DFT results

## IrMo2B2 in Pnnm, r²SCAN meta-GGA geometry, axes labelled b, a, c from longest to shortest
LAK + Boltzmann transport with a constant mean free path results
remark: not checked against measurements
transverse orbital magnetoresistance Δρ/ρ at Bλ = 100 T nm (averaged over three axes): 2.8 %
transverse orbital magnetoresistance Δρ/ρ at Bλ = 1000 T nm (averaged over three axes): 53 %
longitudinal orbital MR ratio [ρ(B) − ρ(0)]/ρ(0) at Bℓ = 100 T nm, three-axis mean: 1.1 %
longitudinal orbital MR ratio [ρ(B) − ρ(0)]/ρ(0) at Bℓ = 1000 T nm, three-axis mean: 19 %

## amorphous TiO2 with 4.1×10¹⁴ OH/cm², reaction OH* + EtOH → OEt* + H2O (EtOH = ethanol), 1.46 nm² periodic slab model
rev-vdW-DF2//r2SCAN+rVV10 results
remark: r2SCAN+rVV10 missed its lab check on barriers; a lower path may exist; one patch of a glass that a learned potential made; the saddle may be that of another motion
reaction barrier from the adsorbed state: 0.46 eV
transition-state energy referenced to the reactants at infinite separation: -0.61 eV

## non-crystalline In–Ga–Zn oxide with [In]:[Ga]:[Zn] = 2:1:1, Ga atom (bonded to 4 O; 2.61 Å from the defect) at an O vacancy holding one H (charge -1; as H on metal; the missing O was bonded to 2 Ga and 1 Zn; nearest metals Ga at 1.7 Å, Ga at 1.9 Å, Zn at 2.4 Å, Ga at 2.6 Å and Ga at 3.7 Å)
r2SCAN meta-GGA results
remark: such values missed their lab check; a learned potential made the glass; the structure isn't a minimum in HSE06; metals trap two of the electrons, and in HSE06 such forms are almost never as stable as charge +1
gallium-71 quadrupolar coupling C_Q: -16.7 MHz
electric field gradient asymmetry parameter: 0.72

## Ru(NH2OH)3(H2O)3³⁺ (aq), octahedral, doublet, ligand bound by 2 O on N and 1 amine N, protonated at O on N and amine N ×2; ligand, in any protonation state: hydroxylamine
ωB97M-V/SMD//B3LYP-D4 with 12 explicit outer waters results
total intrinsic atomic orbital (IAO) charge on the outer waters: 0.71 e

## amorphous HfO2 with 6.7×10¹⁴ OH/cm², reaction O-H* + HfI4 → O-HfI3* + HI at a full inhibitor layer of butanethiol (bound by BuSH + OH* → C4H9S* + H2O; 3.3 per nm²), less one molecule per cell,, surface cell area 1.19 nm², p = 10 Pa
transition-state theory on r2SCAN+rVV10 results
remark: not checked against measurements; one patch of a glass that a learned potential made; the separated products may be too high; with estimated vibrations
Arrhenius-form activation energy for release of the gaseous product from the surface at 250 °C: 0.45 eV
log10(A_des / s⁻¹) for the gaseous product at 250 °C: 15.5
log10(k_des/s⁻¹) of the gaseous product at 250 °C: 11.2

## solid W(C4H7)(C5H5)(CO)2 (C4H7 has SMILES C=C([CH2-])C), molecular crystal, SG P21/c, 4 f.u./primitive cell, hypothetical packing modeled on the Cr analog
rev-vdW-DF2 results
average W–C bond length: 2.261 Å
shortest intermolecular O···H distance: 2.32 Å
shortest intermolecular C···H distance: 2.64 Å
shortest intermolecular C···C distance: 3.40 Å

## pair of neutral Li and Os atoms in vacuum, lowest-lying state found, central collision (b = 0), energy in the centre-of-mass frame
scalar-relativistic r2SCAN results
remark: not checked against measurements; lacks spin-orbit coupling, which matters here
classical turning point at 1 eV: 1.599 Å
classical turning point at 3 eV: 1.459 Å
classical turning point at 10 eV: 1.215 Å
classical turning point at 30 eV: 0.979 Å
classical turning point at 100 eV: 0.738 Å

## amorphous In-Ga oxide (In:Ga = 3:1), O atom (bonded to 3 In; 3.22 Å from the defect) at interstitial H (charge -1; as a hydroxyl; nearest metals In at 2.4 Å, In at 2.5 Å, In at 2.6 Å, Ga at 2.9 Å and In at 2.9 Å)
HSE06 on r2SCAN geometries results
remark: such values missed their lab check; a learned potential made the glass; it may ionize in a larger cell; metals trap two of the electrons, and in HSE06 such forms are almost never as stable as charge +1
¹⁷O NMR quadrupolar coupling parameter C_Q: 5.29 MHz

## α-quartz SiO2, carbon at the silicon position complexed with carbon at the silicon position, charge +1, spin 1/2, about C1 symmetry, nucleus: Si with 4 O at 1.61 Å, 3.53 Å from the atom with the most spin
DD-PBE0 on HSE06 geometries results
Voronoi spin population of the atom: 0.000 electrons

## [Co(NH2OH)(OH)(H2O)4]⁺ dissolved in water, octahedral, quartet, ligand bound by 1 amine N, protonated at O on N; ligand, in any protonation state: hydroxylamine
ωB97M-V/SMD//B3LYP-D4 with 12 explicit outer waters results
total intrinsic atomic orbital (IAO) charge on the outer waters: 0.25 e

## AlN(10-10) with one NH2 adsorbed at each top-layer Al site and one H at each top-layer N site, Cl atom (in Cl3Hf; bonded to Hf; accepting an H bond from N; one of 3 alike) of the adsorbed product of the step N-H* + HfCl4 → N-HfCl3* + HCl, adsorbate coverage of 1.08 per nm²
HSE06 ΔSCF on r2SCAN+rVV10 geometries results
remark: not checked against measurements; the product may have lower forms
EB(Cl 2p3/2) − EB(Cl 2p3/2, Cl bonded to Hf in HfCl4 gas): -3.40 eV

## substitutional Mn on Ru sites at the Σ3 (112)[1-10] STGB in CsCl-structured RuAl, boundary loaded with 2.29 solute atoms per nm²
DFT (PBEsol) results
manganese solute magnetic moment: 2.97 Bohr magnetons

## clean Co(0001) surface, surface Co atom (bonded to 9 Co, and to Cl of the adsorbate; 0.1 Å above the adsorbate-free surface's top heavy atom; one of 5 alike) beside reacted SiCl4 (split into Cl2Si (on Co) and 2 × Cl (on Co)), adsorbate coverage of 1.19 per nm²
r2SCAN ΔSCF on r2SCAN+rVV10 geometries results
remark: its lab check passed, but had no case like this; its calibration, in a metal, may not carry over; other products may be lower; about the mean of a spin-split line
EB(Co 2p3/2) (EF = 0, calibrated to one experimental line): 778.25 eV

## Ge_Ir defect 0.8 Å beneath the Si-terminated (011) surface of IrSi, shortest axis b, longest axis c, germanium relaxes out of the lattice site
RPBE on rescaled rev-vdW-DF2 geometries results
remark: the same calculation in rev-vdW-DF2 missed its lab check on pure metals; metastable, as the impurity lies lower away from the site
E_f(Ge_Ir) with respect to solid Ge and Ir: 0.89 eV

## Si(111), with one CH3 on each top Si atom, recoil ejection of CH3 from the surface, whole CH3 group kicked along the outward surface normal, 1 C–Si bond to the surface, group's C atom 0.40 Å below the topmost atom, 1.15 nm² cell, 0 K
r2SCAN meta-GGA results
remark: this method missed its lab check on differences between elements' cohesive energies
unrelaxed removal energy of neutral CH3 (all atoms fixed): 3.45 eV

## NH3* + I* -> NH2* + HI* on Al/Ni-terminated NiAl (110)
harmonic transition-state theory on optB88-vdW//rev-vdW-DF2 results
remark: the same calculation in rev-vdW-DF2 missed its lab check on barriers
log10 of the forward rate constant in s⁻¹ at 200 °C, per site at unit coverages: -6.7
log10 of the forward rate constant in s⁻¹ at 300 °C, per site at unit coverages: -3.5
log10 of the forward rate constant in s⁻¹ at 400 °C, per site at unit coverages: -1.2
common logarithm of the rate constant of the back reaction in s⁻¹ per site, at 300 °C and unit coverages: 8.4

## non-crystalline In–Ga–Zn oxide with [In]:[Ga]:[Zn] = 2:1:2, O atom (neighbours Zn at 2.02 Å (which has 3 O), In at 2.19 Å (6 O), In at 2.22 Å (5 O), In at 2.24 Å (6 O); 3.19 Å from the defect) at interstitial H (charge -1; as H on metal; nearest metals Zn at 1.6 Å, Ga at 1.8 Å, In at 3.0 Å, Zn at 3.5 Å and In at 3.5 Å)
LAK ΔSCF on r2SCAN geometries results
remark: not checked against measurements; a learned potential made the glass; usually not the lowest form at this charge; includes a lasting rearrangement of the glass; without the cell's charged background, about 0.2 eV higher per unit of positive charge
ΔEB(O 1s) with respect to the pristine-film O average: 0.11 eV

## pair of neutral Si and Ti atoms in vacuum, lowest-lying state found, central collision (b = 0), energy in the centre-of-mass frame
scalar-relativistic ωB97M-V results
remark: not checked against measurements
classical turning point at 1000 eV: 0.4374 Å
classical turning point at 3000 eV: 0.2839 Å

## atomic Br adsorbed on Mo/N-terminated β-Mo2N(001)
rev-vdW-DF2 results
ZPE change on adsorption: 0.01 eV
net charge of the adsorbed species by Bader analysis: -0.53 e
adsorption-induced work function shift Δφ for a surface area of 1.08 nm² per adsorbate: 0.10 eV
highest adsorbate normal-mode frequency (harmonic approximation): 124 cm⁻¹

## product complex of the gas-phase silylation Rh(CH2CHCHCH2)Cp + SiH4 → Rh(CH2CHCHCH2)(SiH3) + CpH, singlet spin state
PW6B95-D3(BJ)//ωB97X-D3(BJ) results
remark: not checked against measurements
enthalpy relative to the separated reactants at 298 K: 8.3 kJ mol⁻¹

## amorphous HfO2 between TaN(001) electrodes with 4.8 more O per nm², O atom (bonded to 2 Hf at 2.01 to 2.10 Å and 1 Ta at 2.38 Å; 1.8 Å from the defect's centre; 2.2 Å into the amorphous HfO2 from the electrode's outer plane) at an O vacancy (3.8 Å into the amorphous HfO2 from the electrode's outer plane) in a stack
PBEsol ΔSCF on r2SCAN geometries results
remark: atoms' shifts narrowly missed their lab check; one small model of the interface; the stack has a lower, rebuilt form; the oxide's binding energies are probably too high
EB(O 1s) relative to EF, calibrated to one measured peak: 531.07 eV

## the gas-phase dissociative electron attachment e⁻ + ScCl2I → ScClI⁻ + Cl
B2GP-PLYP-D3(BJ)//ωB97X-D3(BJ) results
remark: not checked against measurements; spin-contaminated
thermodynamic threshold energy at 0 K: 3.63 eV

## In2O3 (Ia-3) with Ti on 6.25% of the In sites (1.9×10²¹ cm⁻³), periodic array of neutral dopants, site beside 6 O, at the undoped r2SCAN lattice, site symmetry 2, no spin-orbit coupling
TASK on r2SCAN geometries results
remark: the same calculation in HSE06 missed its lab check; another form is close in energy, and other methods may prefer it; dopant states pin the Fermi level, so the carrier count is an estimate
calculated shift in bandgap energy from the undoped to the doped crystal (host-like band edges): 0.095 eV

## layered hexagonal GaN doped with 4.17 cat% B, held flat, in-plane lattice fixed to that of wurtzite (0001) at 0% biaxial strain, one Ga46B2N48 special quasirandom structure
DFT (PBEsol) results
remark: not checked against measurements
unit-cell parameter a: 3.156 Å
c-axis lattice constant: 5.167 Å

## gas-phase reaction e + IrOBr4 → IrOBr3 + Br⁺ + 2e
CCSD(T)//ωB97X-D3(BJ) results
remark: not checked against measurements; some of this molecule's thresholds have a large triples correction
thermodynamic threshold energy at 0 K: 12.49 eV

## bare, unpassivated (001) surface of the C54 polymorph of TiSi2, surface Ti atom (bonded to 8 Si, and to F of the adsorbate; 2.1 Å below the adsorbate-free surface's top heavy atom) beside intact adsorbed MoF6, adsorbate coverage of 0.64 per nm²
RPBE ΔSCF on r2SCAN+rVV10 geometries results
remark: its lab check passed, but had no case like this; the thin slab distorts; the surface is metastable, as it has a lower form; partly dissociated, with a bond stretched by over 18%; its calibration, in a metal, may not carry over; at best metastable, as a reacted form is lower; a bond of the surface opens
EB(Ti 2p3/2) (EF = 0, calibrated to one experimental line): 453.95 eV

## acid dissociation [Hf(C2H5NO2)(OH)4(H2O)] ⇌ [Hf(C2H4NO2)(OH)4]⁻ + H2O + H⁺ in aqueous solution, ligand, in any protonation state: glycinate
ωB97M-V/SMD//B3LYP-D4 with no outer waters and a literature proton hydration energy results
remark: this method missed its lab check; the method's mean absolute error on like measurements is 4.1 log units
pKa (25 °C): 2.8
standard reaction Gibbs energy at 25 °C: 15.7 kJ mol⁻¹

## gas-phase reaction Zr(OMe)4 + HF → ZrF(OMe)3 + MeOH
r2SCAN-D4//PBE0-D3(BJ) results
remark: not checked against measurements; the saddle lies below the separated products; the reactants first form a complex; the barrier from the reactants' complex may be much higher
enthalpy of activation, ΔH‡, at T = 298 K for a single step, with separated reactants as the zero of enthalpy: -53.6 kJ mol⁻¹

## 5-layer WSe2 slab with the stacking sequence AbA-BaB-AbA-BaB-AbA, stacking order: bottom → top, anions: uppercase
HSE06-D3(BJ) on r2SCAN+rVV10 geometries results
remark: not checked against measurements
potential step (top vacuum minus bottom vacuum): -0.1 mV
2D polarization Pz (+z upward, normal to the layers): -0.001 pC/m

## interstitial H at the asymmetric 52.2° grain boundary (3 -4 0)/(2 -11 10) (Σ75) in fcc Cu, site ranked 18 of 151 from the most stable by a learned potential, 1.04 solute atoms per nm²
LAK + Landauer transport results
remark: the same calculation in r2SCAN missed its lab check on pure metals' clean boundaries; may depend on the cell's size
ΔγGB (specific resistance change from the clean GB): 0.017 fΩ m²
specific resistance (resistance × area): 0.219 fΩ m²
1 − T̄ (T̄ = mean electron transmission probability): 20.3 %
areal Landauer conductance: 0.9293 ×10¹⁵ S/m²

## bare Pt(111), ordered monolayer of the thiol C12H26S (R-SH → RS* + ½ H2, R = dodecyl), 5 molecules per nm², 1 per cell
BEEF-vdW on rev-vdW-DF2 geometries results
remark: not checked against measurements
SAM formation energy per molecule vs the unfunctionalized surface and gas-phase precursor (negative if exothermic): -1.60 eV
WF of the uncoated surface: 5.92 eV

## gas-phase dissociative electron attachment e⁻ + In(Me-amd) → In + Me-amd⁻, Me-amd: N,N'-dimethylacetamidinato
ωB97M-V//ωB97X-D3(BJ) results
remark: not checked against measurements
thermodynamic threshold energy at 0 K: 1.53 eV